m-HfO2, nearest-neighbor C(O)–C(O) pair, q = 0, 4-fold and 3-fold coordinated O sites, host O–Hf bond lengths 2.14–2.25 Å and 2.04–2.14 Å, respectively by r2SCAN meta-GGA (remark: such values missed their lab check) → O 1s BE shift vs. defect-free bulk in the initial-state approximation (single atom 3.3 Å from the defect centre, higher-valued of 2 environments at this distance) 0.03 eV, O 1s initial-state CLS (binding-energy scale, perfect-crystal reference) of one atom at a distance of 3.5 Å from the defect centre 0.12 eV, O 1s initial-state CLS (binding-energy scale, perfect-crystal reference) of one atom at a distance of 4.0 Å from the defect centre 0.17 eV
β-Ga2O3 in C2/m, Cd on Ga's site, charge -1, on the Ga site with 6 O at 1.94 to 2.07 Å by r2SCAN meta-GGA (remark: such values missed their lab check) → O 1s initial-state CLS (binding-energy scale, perfect-crystal reference) of one atom at a distance of 2.1 Å from the defect centre -0.94 eV, initial-state O 1s core-level binding-energy shift relative to the perfect crystal, averaged over 2 atoms 2.2 Å from the defect center -0.86 eV, initial-state O 1s core-level binding-energy shift relative to the perfect crystal, averaged over 3 atoms 2.3 Å from the defect center -0.71 eV, O 1s initial-state CLS (binding-energy scale, perfect-crystal reference) of one atom at a distance of 3.2 Å from the defect centre -0.10 eV
α-quartz SiO2 in P3221, vacancy of O, charge 0 by r2SCAN meta-GGA (remark: such values missed their lab check) → O 1s initial-state CLS (binding-energy scale, perfect-crystal reference) of one atom at a distance of 3.5 Å from the defect centre -0.10 eV, initial-state O 1s core-level binding-energy shift relative to the perfect crystal (single atom 3.6 Å from the defect center, lower value of the 2 inequivalent sites at that distance) -0.10 eV, mean O 1s BE shift vs. defect-free bulk in the initial-state approximation (3 atoms 3.6 Å from the defect centre, higher-valued of 2 groups at this distance) 0.06 eV, O 1s initial-state CLS (binding-energy scale, perfect-crystal reference) of one atom at a distance of 5.2 Å from the defect centre -0.06 eV
alpha-Al2O3 in R-3c, P on Al's site, charge 0 by r2SCAN meta-GGA (remark: such values missed their lab check) → initial-state O 1s core-level binding-energy shift relative to the perfect crystal, averaged over 3 atoms 1.7 Å from the defect center 1.21 eV, initial-state O 1s core-level binding-energy shift relative to the perfect crystal, averaged over 3 atoms 2.4 Å from the defect center -0.87 eV, initial-state O 1s core-level binding-energy shift relative to the perfect crystal, averaged over 3 atoms 3.1 Å from the defect center 0.13 eV
monoclinic ZrO2, point defect N(i), net charge +1 e by r2SCAN meta-GGA (remark: such values missed their lab check) → initial-state O 1s core-level binding-energy shift relative to the perfect crystal, averaged over 2 atoms 1.5 Å from the defect center 2.24 eV, O 1s initial-state CLS (binding-energy scale, perfect-crystal reference) of one atom at a distance of 2.4 Å from the defect centre 0.21 eV, O 1s initial-state CLS (binding-energy scale, perfect-crystal reference) of one atom at a distance of 2.5 Å from the defect centre 0.07 eV, O 1s initial-state CLS (binding-energy scale, perfect-crystal reference) of one atom at a distance of 2.7 Å from the defect centre 0.08 eV, O 1s initial-state CLS (binding-energy scale, perfect-crystal reference) of one atom at a distance of 2.8 Å from the defect centre 0.19 eV, O 1s initial-state CLS (binding-energy scale, perfect-crystal reference) of one atom at a distance of 3.0 Å from the defect centre 0.34 eV
InGaZnO4 in P2/m, Al on Ga's site next to a vacancy of In, Ga and Zn ordered in rows, charge -3, on the In site with 6 O at 2.15 to 2.21 Å by r2SCAN meta-GGA (remark: such values missed their lab check) → O 1s initial-state CLS (binding-energy scale, perfect-crystal reference) of one atom at a distance of 3.2 Å from the defect centre -1.94 eV, O 1s initial-state CLS (binding-energy scale, perfect-crystal reference) of one atom at a distance of 3.3 Å from the defect centre -1.70 eV, O 1s initial-state CLS (binding-energy scale, perfect-crystal reference) of one atom at a distance of 3.8 Å from the defect centre -0.86 eV, O 1s initial-state CLS (binding-energy scale, perfect-crystal reference) of one atom at a distance of 4.2 Å from the defect centre -1.68 eV
c-In2O3, nearest-neighbor N(O)–V(In) pair, net charge +2, at the In lattice position having 6 O atoms 2.13 to 2.23 Å away by r2SCAN meta-GGA (remark: such values missed their lab check) → O 1s initial-state CLS (binding-energy scale, perfect-crystal reference) of one atom at a distance of 1.9 Å from the defect centre 3.54 eV, O 1s initial-state CLS (binding-energy scale, perfect-crystal reference) of one atom at a distance of 2.0 Å from the defect centre 3.57 eV, initial-state O 1s core-level binding-energy shift relative to the perfect crystal (single atom 2.5 Å from the defect center, lower value of the 2 inequivalent sites at that distance) 0.06 eV, O 1s BE shift vs. defect-free bulk in the initial-state approximation (single atom 2.5 Å from the defect centre, higher-valued of 2 environments at this distance) 0.21 eV, initial-state O 1s core-level binding-energy shift relative to the perfect crystal (single atom 3.2 Å from the defect center, lower value of the 2 inequivalent sites at that distance) -0.50 eV, O 1s BE shift vs. defect-free bulk in the initial-state approximation (single atom 3.2 Å from the defect centre, higher-valued of 2 environments at this distance) 1.06 eV
ordered Hf0.5Zr0.5O2 in Pc, No. 7, point defect N(i), polar orthorhombic phase, alternating Hf/Zr (001) layers, charge state -1, O site coordinated by 2 Zr (2.04–2.16 Å) and 1 Hf (2.13 Å) by r2SCAN meta-GGA (remark: such values missed their lab check) → O 1s BE shift vs. defect-free bulk in the initial-state approximation (single atom 3.0 Å from the defect centre, higher-valued of 2 environments at this distance) -0.24 eV, initial-state O 1s core-level binding-energy shift relative to the perfect crystal (single atom 3.2 Å from the defect center, lower value of the 2 inequivalent sites at that distance) -0.24 eV, mean O 1s BE shift vs. defect-free bulk in the initial-state approximation (2 atoms 3.2 Å from the defect centre, higher-valued of 2 groups at this distance) -0.11 eV, O 1s initial-state CLS (binding-energy scale, perfect-crystal reference) of one atom at a distance of 4.2 Å from the defect centre -0.24 eV